Calculated properties

Ba2IrPtO6 (Fm-3m, cubic) by PBEsol (remark: doubtful: the cells may be in different spin or electronic states, so their differences needn't come from the stated change) -> density of states N(E) averaged over approximately EF ± 0.2 eV 1.112 states/eV per atom
rock-salt NbC (Fm-3m, cubic) by LDA (VWN)+SOC -> density of states N(E) averaged over approximately EF ± 0.2 eV 0.372 states/eV per atom, Fermi velocity averaged over the Fermi surface 7.984 10⁵ m/s
Ta2WMoN4 (P3m1, trigonal), at 8 GPa by r2SCAN -> density of states N(E) averaged over approximately EF ± 0.2 eV 0.284 states/eV per atom
PdCu2Al (P4/mmm, tetragonal) by SCAN+rVV10 -> density of states N(E) averaged over approximately EF ± 0.2 eV 0.395 states/eV per atom, Fermi velocity averaged over the Fermi surface 6.752 10⁵ m/s